{"compound": "NbV2MoS6", "space_group": "No. 146", "system": "+1.5% biaxial strain in the (0001) plane", "method": "BLYP", "remark": "doubtful: it relaxed to a cell whose proportions differ from the given one's by over 8%", "mean atomic volume [A^3/atom]": 18.9}
{"compound": "orthorhombic zinc monoarsenide", "system": "+1.2% uniaxial strain along [010]", "method": "DFT (PBE)", "maximum distance from As to its first-shell neighbors [Å]": 2.708, "mean transverse normal strain [%]": -0.310}